Crystal  Space group  System  Method  Remark  Result
3C-carborundum  -  substitutional Cl on the C site, +1 charge state, 1 × 10²⁰ defects per cm³, excluding phonon scattering by free carriers  PBEsol (partly with r²SCAN force constants) + T-matrix and Boltzmann transport  the same calculation in r2SCAN missed its lab check on dopants that give free carriers; the defect's scattering is probably a little low; from a small supercell, whose images affect the defect strongly  mean phonon-defect scattering rate (2 THz) 0.25 ns⁻¹; mean phonon-defect scattering rate (3 THz) 1.8 ns⁻¹; mean phonon-defect scattering rate (4 THz) 12 ns⁻¹; mean phonon-defect scattering rate (6 THz) 280 ns⁻¹; mean phonon-defect scattering rate (8 THz) 150 ns⁻¹; mean phonon-defect scattering rate (12 THz) 110 ns⁻¹
ZB gallium(III) arsenide  -  substitutional Si on the Ga site, +1 charge state, 1 × 10²⁰ defects per cm³, excluding phonon scattering by free carriers  HSE06 (partly with r²SCAN force constants) + T-matrix and Boltzmann transport  the same calculation in r2SCAN missed its lab check on dopants that give free carriers; the defect's scattering is probably a little low  mean phonon-defect scattering rate (0.5 THz) 0.0053 ns⁻¹; mean phonon-defect scattering rate (1 THz) 0.10 ns⁻¹; mean phonon-defect scattering rate (1.5 THz) 0.78 ns⁻¹; mean phonon-defect scattering rate (2 THz) 6.2 ns⁻¹; mean phonon-defect scattering rate (3 THz) 45 ns⁻¹; mean phonon-defect scattering rate (4 THz) 7.9 ns⁻¹
ZnInGaO4  R3m  V on Zn's site, ordered model, charge +3, no free-carrier scattering, 1e20 defects/cm³  HSE06 (partly with r²SCAN force constants) + T-matrix and Boltzmann transport  the same calculation in r2SCAN missed its lab check on dopants that give free carriers; the defect's scattering is probably a little low; the real, disordered material conducts heat much less well  mean phonon-defect scattering rate (0.5 THz) 0.12 ns⁻¹; mean phonon-defect scattering rate (1 THz) 2.1 ns⁻¹; mean phonon-defect scattering rate (1.5 THz) 16 ns⁻¹; mean phonon-defect scattering rate (2 THz) 130 ns⁻¹; mean phonon-defect scattering rate (3 THz) 85 ns⁻¹; mean phonon-defect scattering rate (4 THz) 120 ns⁻¹
gallium(III) antimonide-I  -  substitutional B on the Sb site, -2 charge state, 1 × 10²⁰ defects per cm³, excluding phonon scattering by free carriers  PBEsol (partly with r²SCAN force constants) + T-matrix and Boltzmann transport  the same calculation in r2SCAN missed its lab check on dopants that give free carriers; the defect's scattering is probably a little low; the host's gap nearly or wholly closes in this functional  mean phonon-defect scattering rate (0.5 THz) 0.076 ns⁻¹; mean phonon-defect scattering rate (1 THz) 1.7 ns⁻¹; mean phonon-defect scattering rate (1.5 THz) 29 ns⁻¹; mean phonon-defect scattering rate (2 THz) 67 ns⁻¹; mean phonon-defect scattering rate (3 THz) 43 ns⁻¹
zinc-blende InAs  F-43m  interstitial F, charge -1, no free-carrier scattering, 1e20 defects/cm³  PBEsol (partly with r²SCAN force constants) + T-matrix and Boltzmann transport  the same calculation in r2SCAN missed its lab check on dopants that give free carriers; the defect's scattering is probably a little low; the host's gap nearly or wholly closes in this functional  mean phonon-defect scattering rate (0.5 THz) 0.096 ns⁻¹; mean phonon-defect scattering rate (1 THz) 4.2 ns⁻¹; mean phonon-defect scattering rate (1.5 THz) 41 ns⁻¹; mean phonon-defect scattering rate (2 THz) 24 ns⁻¹
alpha-gallia  -  substitutional Hf on the Ga site, +1 charge state, 1 × 10²⁰ defects per cm³, excluding phonon scattering by free carriers  HSE06 (partly with r²SCAN force constants) + T-matrix and Boltzmann transport  the same calculation in r2SCAN missed its lab check on dopants that give free carriers; the defect's scattering is probably a little low  mean phonon-defect scattering rate (1.5 THz) 1.2 ns⁻¹; mean phonon-defect scattering rate (2 THz) 5.9 ns⁻¹; mean phonon-defect scattering rate (3 THz) 140 ns⁻¹; mean phonon-defect scattering rate (4 THz) 80 ns⁻¹; mean phonon-defect scattering rate (6 THz) 57 ns⁻¹; mean phonon-defect scattering rate (8 THz) 100 ns⁻¹
MgO  Fm-3m  Sb on Mg's site, charge +1, no free-carrier scattering, 1e20 defects/cm³  PBEsol (partly with r²SCAN force constants) + T-matrix and Boltzmann transport  the same calculation in r2SCAN missed its lab check on dopants that give free carriers; the defect's scattering is probably a little low  mean phonon-defect scattering rate (2 THz) 2.3 ns⁻¹; mean phonon-defect scattering rate (3 THz) 27 ns⁻¹; mean phonon-defect scattering rate (4 THz) 370 ns⁻¹; mean phonon-defect scattering rate (6 THz) 130 ns⁻¹; mean phonon-defect scattering rate (8 THz) 140 ns⁻¹; mean phonon-defect scattering rate (12 THz) 200 ns⁻¹
sapphire (aluminium oxide)  -  Cu interstitial, +1 charge state, 1 × 10²⁰ defects per cm³, excluding phonon scattering by free carriers  r²SCAN + T-matrix and Boltzmann transport  this method missed its lab check on dopants that give free carriers; the defect's scattering is probably a little low; rough, as an atom is too loosely held to be harmonic  mean phonon-defect scattering rate (2 THz) 4.7 ns⁻¹; mean phonon-defect scattering rate (3 THz) 7.3 ns⁻¹; mean phonon-defect scattering rate (4 THz) 78 ns⁻¹; mean phonon-defect scattering rate (6 THz) 94 ns⁻¹; mean phonon-defect scattering rate (8 THz) 120 ns⁻¹; mean phonon-defect scattering rate (12 THz) 150 ns⁻¹
α-beryllia  -  O vacancy, +2 charge state, 1 × 10²⁰ defects per cm³, excluding phonon scattering by free carriers  HSE06 (partly with r²SCAN force constants) + T-matrix and Boltzmann transport  the same calculation in r2SCAN missed its lab check on dopants that give free carriers; the defect's scattering is probably a little low; a lower structure may have been missed; this charge state may not be the stable one  mean phonon-defect scattering rate (3 THz) 1.8 ns⁻¹; mean phonon-defect scattering rate (4 THz) 5.9 ns⁻¹; mean phonon-defect scattering rate (6 THz) 34 ns⁻¹; mean phonon-defect scattering rate (8 THz) 120 ns⁻¹; mean phonon-defect scattering rate (12 THz) 150 ns⁻¹; mean phonon-defect scattering rate (16 THz) 150 ns⁻¹
zinc blende aluminium phosphide  F$\bar{4}$3m  substitutional As on the Al site, +2 charge state, 1 × 10²⁰ defects per cm³, excluding phonon scattering by free carriers  PBEsol (partly with r²SCAN force constants) + T-matrix and Boltzmann transport  the same calculation in r2SCAN missed its lab check on dopants that give free carriers; the defect's scattering is probably a little low  mean phonon-defect scattering rate (1 THz) 0.17 ns⁻¹; mean phonon-defect scattering rate (1.5 THz) 1.1 ns⁻¹; mean phonon-defect scattering rate (2 THz) 4.4 ns⁻¹; mean phonon-defect scattering rate (3 THz) 43 ns⁻¹; mean phonon-defect scattering rate (4 THz) 79 ns⁻¹; mean phonon-defect scattering rate (6 THz) 40 ns⁻¹
cubic boron nitride  F$\bar{4}$3m  substitutional O on the N site, +1 charge state, 1 × 10²⁰ defects per cm³, excluding phonon scattering by free carriers  PBEsol (partly with r²SCAN force constants) + T-matrix and Boltzmann transport  the same calculation in r2SCAN missed its lab check on dopants that give free carriers; the defect's scattering is probably a little low  mean phonon-defect scattering rate (3 THz) 0.015 ns⁻¹; mean phonon-defect scattering rate (4 THz) 0.048 ns⁻¹; mean phonon-defect scattering rate (6 THz) 0.27 ns⁻¹; mean phonon-defect scattering rate (8 THz) 0.97 ns⁻¹; mean phonon-defect scattering rate (12 THz) 7.4 ns⁻¹; mean phonon-defect scattering rate (16 THz) 47 ns⁻¹
zinc blende aluminium antimonide  -  substitutional Mg on the Al site, -1 charge state, 1 × 10²⁰ defects per cm³, excluding phonon scattering by free carriers  HSE06 (partly with r²SCAN force constants) + T-matrix and Boltzmann transport  the same calculation in r2SCAN missed its lab check on dopants that give free carriers; the defect's scattering is probably a little low  mean phonon-defect scattering rate (0.5 THz) 0.028 ns⁻¹; mean phonon-defect scattering rate (1 THz) 0.64 ns⁻¹; mean phonon-defect scattering rate (1.5 THz) 15 ns⁻¹; mean phonon-defect scattering rate (2 THz) 58 ns⁻¹; mean phonon-defect scattering rate (3 THz) 30 ns⁻¹